Calculated properties

TiF4* → TiF3* + F* on N/Ti-terminated TiN(100) by harmonic transition-state theory on RPBE//rev-vdW-DF2 -> log10 k_fwd (s⁻¹) at 200 °C -6.3, log10 k_fwd (s⁻¹) at 300 °C -2.8, log10 k_fwd (s⁻¹) at 400 °C -0.4, base-10 logarithm of the per-site reverse rate constant in s⁻¹ at 300 °C and unit coverages 4.9, log10 of the reaction probability per incident gas molecule at 300 °C -6.8
HCl adsorbed on the clean m-ZrO2(001) surface, coverage 0.93 per nm², reacted: split into Cl (on Zr) and H (on O), 1 Cl-H bond opened by RPBE-D3//r2SCAN+rVV10 (remark: not checked against measurements; the surface is metastable, as it has a lower form) -> E_ads for reactive adsorption from the gas phase (negative if exothermic) -2.34 eV